Computed values

| Crystal | Case | Method | Remark | Result |
|---|---|---|---|---|
| loss of one Cl atom from adsorbed SiClI3 to the surface, forming SiI3* and Cl*, on Si-terminated WSi2(112) in the tetragonal phase | - | r2SCAN+rVV10//rev-vdW-DF2 | the same calculation in rev-vdW-DF2 missed its lab check; an adsorbate has partly split | forward activation barrier from the adsorbed reactant 0.50 eV |
| reaction PH2(a) → PH(a) + H(a) on RhSi(011) in the MnP structure with Si termination (axes b < a < c) | - | r2SCAN+rVV10//rev-vdW-DF2 | the same calculation in rev-vdW-DF2 missed its lab check | forward activation barrier from the adsorbed reactant 0.51 eV |
| splitting of surface-bound TiCl4 into adsorbed TiCl3 and one chlorine adatom on the silicon-terminated (111) face of C54-structure TiSi2 precovered with 8.8 extra silicon atoms per square nanometer | periodic surface cell of 1.36 square nanometres | optB88-vdW//rev-vdW-DF2 | the same calculation in rev-vdW-DF2 missed its lab check on clean surfaces' barriers | forward activation barrier from the adsorbed reactant 0.34 eV; transition-state energy referenced to the vapour-phase reactant -0.31 eV; coverage-induced shift of the transition-state energy from its clean-surface value, both relative to the gas phase 0.27 eV |
| elementary step SiF4* → SiF3* + F* on the Si-terminated (011) surface of PtSi (axes b < a < c) | - | rev-vdW-DF2 | this method missed its lab check | forward activation barrier from the adsorbed reactant 0.83 eV; transition-state energy referenced to the vapour-phase reactant 0.62 eV |
| surface reaction CH4(ads) → CH3(ads) + H(ads) on NiAl(110) (Al/Ni termination, Al precoverage 12.8 nm⁻²) | periodic surface cell of 0.94 square nanometres | rev-vdW-DF2 | this method missed its lab check on clean surfaces' barriers | forward activation barrier from the adsorbed reactant 1.55 eV; transition-state energy referenced to the vapour-phase reactant 1.43 eV; coverage-induced shift of the transition-state energy from its clean-surface value, both relative to the gas phase 0.18 eV |
| H-transfer step from adsorbed SiHI to the Cu(111) surface, SiHI* → SiI* + H* | - | rev-vdW-DF2 | this method missed its lab check | forward activation barrier from the adsorbed reactant 0.41 eV |
| the reaction Al(acac)(CH3)* → Al(acac)* + CH3* on Co(0001) | acac: acetylacetonate | r2SCAN+rVV10//rev-vdW-DF2 | the same calculation in rev-vdW-DF2 missed its lab check | forward activation barrier from the adsorbed reactant 1.02 eV |
| reaction Mo((CH3)3CN)2* → Mo(CH3C(CH2)(CH3)N)((CH3)3CN)* + H* on Si-terminated tetragonal MoSi2(112) | - | optB88-vdW//rev-vdW-DF2 | the same calculation in rev-vdW-DF2 missed its lab check | forward activation barrier from the adsorbed reactant 1.87 eV |